Computed values

- low-density non-crystalline InGaZnO₄ (mass density 4.75 g/cm³), In atom (neighbours O at 2.10, 2.14, 2.27 and 2.44 Å; H at 1.78 Å; nearest metal Ga at 3.27 Å; 1.78 Å from the defect) at an O vacancy holding one H (charge -1; as H on metal; the missing O was bonded to 3 In; nearest metals In at 2.0 Å, In at 2.6 Å, In at 2.9 Å, Zn at 3.1 Å and In at 3.6 Å): r2SCAN (remark: not checked against measurements; a learned potential made the glass; metals trap two of the electrons, and in HSE06 such forms are almost never as stable as charge +1; without the cell's charged background, about 0.2 eV higher per unit of positive charge; with the core hole its sign may differ) initial-state In 1s binding energy relative to the average for indium in the defect-free film 0.57 eV, initial-state In 1s core-level binding energy shift relative to the same atom in the defect-free structure 0.59 eV
- amorphous oxide with a metal composition of In:Ga:Zn = 4:2:3, In atom (bonded to 5 O; 3.78 Å from the defect) at interstitial H (charge +1; as a hydroxyl; nearest metals Zn at 2.5 Å, In at 2.6 Å, Ga at 2.6 Å, In at 3.3 Å and Ga at 3.4 Å): r2SCAN (remark: not checked against measurements; a learned potential made the glass; includes a lasting rearrangement of the glass; without the cell's charged background, about 0.2 eV higher per unit of positive charge; with the core hole its sign may differ) initial-state In 1s binding energy relative to the average for indium in the defect-free film 0.13 eV, initial-state In 1s core-level binding energy shift relative to the same atom in the defect-free structure -0.07 eV
- amorphous oxide with a metal composition of In:Ga:Zn = 5:1:3, In atom (bonded to 6 O; 3.73 Å from the defect) at an O vacancy (charge 0; the missing O was bonded to 4 In; nearest metals In at 1.8 Å, In at 2.2 Å, In at 2.3 Å, In at 2.5 Å and In at 3.7 Å): r2SCAN (remark: not checked against measurements; a learned potential made the glass; with the core hole its sign may differ) initial-state In 1s binding energy relative to the average for indium in the defect-free film 0.00 eV, initial-state In 1s core-level binding energy shift relative to the same atom in the defect-free structure -0.05 eV
- amorphous oxide with a metal composition of In:Ga:Zn = 4:1:1, In atom (neighbours O at 2.06, 2.07, 2.10, 2.18, 2.29 and 2.54 Å; nearest metal Zn at 3.07 Å), pristine, quenched model 1: r2SCAN (remark: not checked against measurements; a learned potential made the glass) initial-state In 1s binding energy relative to the average for indium in the defect-free film -0.10 eV
- amorphous oxide with a metal composition of In:Ga:Zn = 2:1:1, In atom (bonded to 5 O; 3.92 Å from the defect) at an O vacancy (charge 0; the missing O was bonded to 1 In, 1 Ga and 1 Zn; nearest metals Ga at 1.5 Å, In at 1.9 Å, Zn at 2.5 Å, Ga at 3.4 Å and Zn at 3.5 Å): r2SCAN (remark: not checked against measurements; a learned potential made the glass; with the core hole its sign may differ) initial-state In 1s binding energy relative to the average for indium in the defect-free film 0.14 eV, initial-state In 1s core-level binding energy shift relative to the same atom in the defect-free structure -0.30 eV
- amorphous oxide with a metal composition of In:Ga:Zn = 3:1:1, In atom (with a share of the trapped electrons; neighbours O at 2.11, 2.24, 2.27 and 2.31 Å; nearest metal In at 2.85 Å; 1.9 Å from the defect) at an O vacancy (charge 0; the missing O was bonded to 4 In; nearest metals In at 1.9 Å, In at 2.0 Å, In at 2.6 Å, In at 2.6 Å and In at 3.6 Å): r2SCAN (remark: not checked against measurements; a learned potential made the glass; with the core hole its sign may differ) initial-state In 1s binding energy relative to the average for indium in the defect-free film 0.52 eV, initial-state In 1s core-level binding energy shift relative to the same atom in the defect-free structure 0.41 eV
- amorphous oxide with a metal composition of In:Ga:Zn = 10:1:1, In atom (bonded to 6 O; 3.46 Å from the defect) at interstitial H (charge -1; as H on metal; nearest metals In at 1.7 Å, In at 2.2 Å, Zn at 2.3 Å, Zn at 3.4 Å and In at 3.5 Å): r2SCAN (remark: not checked against measurements; a learned potential made the glass; usually not the lowest form at this charge; includes a lasting rearrangement of the glass; without the cell's charged background, about 0.2 eV higher per unit of positive charge; with the core hole its sign may differ) initial-state In 1s binding energy relative to the average for indium in the defect-free film 0.13 eV, initial-state In 1s core-level binding energy shift relative to the same atom in the defect-free structure 0.16 eV
- In₂O₃ in the amorphous phase, In atom (bonded to 6 O; 3.51 Å from the defect) at an O vacancy holding two H (charge 0; as two H on metals; the missing O was bonded to 4 In; nearest metals In at 2.0 Å, In at 2.1 Å, In at 2.9 Å, In at 3.2 Å and In at 3.6 Å): r2SCAN (remark: not checked against measurements; a learned potential made the glass; the structure isn't a minimum in HSE06; with the core hole its sign may differ) initial-state In 1s binding energy relative to the average for indium in the defect-free film 0.07 eV, initial-state In 1s core-level binding energy shift relative to the same atom in the defect-free structure 0.07 eV
- amorphous oxide with a metal composition of In:Ga:Zn = 1:3:2, In atom (with a share of the trapped electrons; neighbours O at 2.10, 2.22, 2.30 and 2.49 Å; nearest metal Ga at 2.65 Å; 3.44 Å from the defect) at interstitial H (charge -1; as a hydroxyl; nearest metals Ga at 2.4 Å, Zn at 2.5 Å, Zn at 2.5 Å, Zn at 2.7 Å and Ga at 2.7 Å): r2SCAN (remark: not checked against measurements; a learned potential made the glass; metals trap two of the electrons, and in HSE06 such forms are almost never as stable as charge +1; includes a lasting rearrangement of the glass; without the cell's charged background, about 0.2 eV higher per unit of positive charge; with the core hole its sign may differ) initial-state In 1s binding energy relative to the average for indium in the defect-free film 0.20 eV, initial-state In 1s core-level binding energy shift relative to the same atom in the defect-free structure -0.14 eV
- a-InGaO (In:Ga = 3:1), In atom (bonded to 5 O; 3.72 Å from the defect) at an O vacancy holding one H (charge +1; as H on metal; the missing O was bonded to 4 In; nearest metals In at 2.1 Å, In at 2.2 Å, In at 2.3 Å, In at 3.0 Å and Ga at 3.3 Å): r2SCAN (remark: not checked against measurements; a learned potential made the glass; without the cell's charged background, about 0.2 eV higher per unit of positive charge; with the core hole its sign may differ) initial-state In 1s binding energy relative to the average for indium in the defect-free film 0.42 eV, initial-state In 1s core-level binding energy shift relative to the same atom in the defect-free structure 0.30 eV
- a-InZnO (In:Zn = 5:1), In atom (bonded to 5 O; 2.70 Å from the defect) at interstitial H (charge -1; as H on metal; nearest metals In at 2.0 Å, In at 2.0 Å, In at 2.7 Å, In at 3.1 Å and In at 3.2 Å): r2SCAN (remark: not checked against measurements; a learned potential made the glass; usually not the lowest form at this charge; includes a lasting rearrangement of the glass; without the cell's charged background, about 0.2 eV higher per unit of positive charge; with the core hole its sign may differ) initial-state In 1s binding energy relative to the average for indium in the defect-free film -0.01 eV, initial-state In 1s core-level binding energy shift relative to the same atom in the defect-free structure 0.20 eV
- amorphous oxide with a metal composition of In:Ga:Zn = 5:1:6, In atom (bonded to 6 O; 3.06 Å from the defect) at interstitial H (charge -1; as a hydroxyl; nearest metals Zn at 2.3 Å, Zn at 2.4 Å, In at 2.7 Å, In at 2.7 Å and In at 3.1 Å): r2SCAN (remark: not checked against measurements; a learned potential made the glass; metals trap two of the electrons, and in HSE06 such forms are almost never as stable as charge +1; includes a lasting rearrangement of the glass; without the cell's charged background, about 0.2 eV higher per unit of positive charge; with the core hole its sign may differ) initial-state In 1s binding energy relative to the average for indium in the defect-free film 0.14 eV, initial-state In 1s core-level binding energy shift relative to the same atom in the defect-free structure -0.11 eV